compound & space group & case & method & remark & result \\
\hline
beta-gallia & - & defect pair of Ga-site Li and O-site S, charge 0, on the Ga site with 4 O at 1.84 to 1.87 Å and the O site with 3 Ga at 1.84 to 1.94 Å, atom: O with 1 S at 1.73 Å, 1 Li at 1.88 Å and 1 Ga at 1.91 Å, 1.3 Å from the defect & r²SCAN ΔSCF & such values missed their lab check & O 1s binding energy shift with respect to the corresponding site in the pristine bulk 0.60 eV; O 1s core-level binding energy shift relative to the average over O sites in the perfect crystal 0.72 eV; initial-state O 1s binding-energy shift with respect to the corresponding site in the pristine crystal 0.92 eV; final-state relaxation contribution to the O 1s BE shift from the perfect-lattice value at the same site -0.32 eV \\
cubic ZnO (100) slab model (rock salt, Fm-3m, 8 cation layers, no substrate) & - & 2×2 cell, with 4 H2O taken up on each face per 36 Å² cell & r²SCAN+rVV10 & not checked against measurements & avg. cation Bader charge, cation layer no. 1 from surface, avg. of both faces 1.34 e; avg. cation Bader charge, cation layer no. 2 from surface, avg. of both faces 1.32 e; avg. cation Bader charge, cation layer no. 3 from surface, avg. of both faces 1.32 e; avg. cation Bader charge, cation layer no. 4 from surface, avg. of both faces 1.32 e \\
amorphous In-Ga-Zn-O (In:Ga:Zn = 1:4:1) & - & O vacancy (charge +1) & LAK on r²SCAN geometries & not checked against measurements; a learned potential made the glass; such forms are almost never the stable ones; some sites may ionize in a larger cell & square root of the second central moment of the full In, Ga and H EPR hyperfine pattern (mean over 32 sites) 160.5 mT; narrowest overall EPR linewidth (standard deviation) from In, Ga and H hyperfine interactions across 32 sites 34.2 mT; σ of the entire EPR pattern (In, Ga and H hfs), max of 32 sites 871.0 mT; spread in overall ESR rms width from combined In, Ga and H hfs (1σ over 32 sites) 187.2 mT \\
second transition state in the aqueous cleavage of the Sn-O bond of Sn(CH3)(OH)2-OSn(OH)2CH3 (a cluster model of a tin-oxo resist) by F⁻ & - & 3 further explicit waters, etchant at 1 mol/L, a path on which the metal first binds the new group; at this point: Sn-O breaks & ωB97M-V/SMD//B3LYP-D4 & - & WBI(Sn–O_leaving) 0.12 \\
hydrogen loss from adsorbed SiHCH3 (SiHCH3* → SiCH3* + H*) on the Ni/Si-terminated NiSi(010) slab with bulk axes b < a < c & - & - & rev-vdW-DF2 & this method missed its lab check; no saddle was found on the path & Ea along the proposed path (from the adsorbed reactant) 0.13 eV \\
wurtzite GaN & P63mc & Fe on Ga's site next to Sn on Ga's site, net spin 5 μB at charge +1 and 4 μB at charge 0, in a metastable form at charge 0 & HSE & such values missed their lab check & emission bandwidth at 0 K for hole capture by a center of charge 0 0.46 eV \\
amorphous In-Ga-Zn-O (In:Ga:Zn = 3:1:1) & - & O atom (bonded to 1 In and 3 Zn at 1.93 to 2.15 Å), defect-free, quenched sample 6 & LAK on r²SCAN geometries & such values missed their lab check; a learned potential made the glass & ¹⁷O quadrupole coupling constant (C_Q) -1.47 MHz \\
V_O + N near the interface of o-HfO2(100) on amorphous SiO2 & - & 0.3 Å into the orthorhombic HfO2 from interface 1 & HSE & one site in one model; this method missed its lab check & A_iso(14N) of the atom with the highest spin population, q = +2 30.7 MHz \\
gallium(III) arsenide & - & defect pair of Ga on the As site and Ga on the As site, charge +1, spin 1/2, about Cs symmetry, nucleus: As with 4 Ga at 2.45 to 2.47 Å, 3.39 Å from the atom with the most spin, mean of 2 alike & PBEsol on HSE06 geometries & the ground state is unsure & arsenic-75 quadrupolar coupling constant CQ 42.9 MHz; net spin within the atom's Voronoi cell 0.051 electrons \\
(2×1) Ge(100) with one hydrogen atom chemisorbed on each atom of the surface dimers & - & etch step (*Ge)2(*GeH)GeCl + H2O(g) → (*Ge)2GeCl(OH) + *GeH2 (H2O breaking the Ge-Ge dimer bond), 1.28 nm² cell & HSE06-D3(BJ)//r²SCAN+rVV10 & r2SCAN+rVV10 missed its lab check on barriers & activation energy Ea with respect to the adsorbed reactant state 1.31 eV; transition state energy ETS referenced to the free reactants 1.04 eV; Ea,rev 1.01 eV \\
non-crystalline In-Ga oxide of metal composition In:Ga = 3:1 & - & In atom (neighbours O at 2.09, 2.14, 2.21, 2.24 and 2.28 Å; H at 1.84 Å; nearest metal Ga at 3.09 Å; 1.84 Å from the defect) at an O vacancy holding two H (charge 0; as two H on metals; the missing O was bonded to 3 In and 1 Ga; nearest metals In at 2.1 Å, Ga at 2.2 Å, In at 2.3 Å, In at 2.4 Å and In at 3.3 Å) & LAK ΔSCF on r²SCAN geometries & not checked against measurements; a learned potential made the glass & indium 3d core-level binding energy minus its mean value in the film without defects -0.36 eV \\
reduced-density amorphous InGaZnO4 (ρ = 5.24 g cm⁻³) & - & Ga atom (neighbours O at 1.81, 1.83, 1.85 and 1.88 Å; nearest metal Ga at 3.15 Å; 4.76 Å from the defect) at an O vacancy holding one H (charge 0; as H on metal; the missing O was bonded to 2 Ga and 1 Zn; nearest metals Zn at 1.6 Å, Ga at 1.9 Å, Ga at 2.7 Å, Zn at 2.8 Å and Zn at 3.6 Å) & HSE06 on r²SCAN geometries & a learned potential made the glass; this form is never the stable one in HSE06 & s-projected atomic spin population (PAW sphere) 0.003 electrons; p-orbital spin population in the atom's PAW sphere 0.003 electrons; d-projected spin population within the atomic PAW sphere 0.002 electrons \\
CoH(PF2)(ads) → Co(PF2)(ads) + H(ads) on CoAl(110) with mixed Al/Co termination & - & - & harmonic transition-state theory on rev-vdW-DF2 & this method missed its lab check on barriers; a ligand is bound by another atom than usual & log10 of the site-normalized backward rate constant in s⁻¹ at unit coverages, 300 °C 11.5 \\
non-crystalline In-Ga oxide of metal composition In:Ga = 2:1 & - & O atom (bonded to 3 In at 2.06 to 2.11 Å), defect-free, quenched sample 4 & r²SCAN with semicore states & such values missed their lab check; a learned potential made the glass & ¹⁷O quadrupole coupling constant (C_Q) 2.11 MHz \\
reaction H2* → 2 H* on Ni-terminated δ-Ni2Si(100) (axes b < a < c) precovered with 11.5 H per nm² & - & 1.05 nm² cell & harmonic transition-state theory on r²SCAN+rVV10//rev-vdW-DF2 & the same calculation in rev-vdW-DF2 missed its lab check on clean surfaces' barriers & log10 kf(200 °C) in s⁻¹ 8.2; log10 kf(300 °C) in s⁻¹ 9.1; log10 kf(400 °C) in s⁻¹ 9.7; log10 of the site-normalized backward rate constant in s⁻¹ at unit coverages, 300 °C 13.0; log10 of the probability of reaction per impinging gas molecule at 300 °C, provided the layer does not block it -2.5 \\
the reaction SiH3Cl* → SiH3* + Cl* on Si-terminated TaSi2(10-12) precovered with 6.5 I per nm² & - & 1.53 nm² cell & RPBE//rev-vdW-DF2 & not checked against measurements; the surface itself rearranges; an adsorbed state may be short-lived; the layer rearranges into a higher form than its reference, and a lower one may exist; the search may have missed a lower arrangement of the layer & reaction energy E_rxn, non-interacting separate adsorbates 2.07 eV \\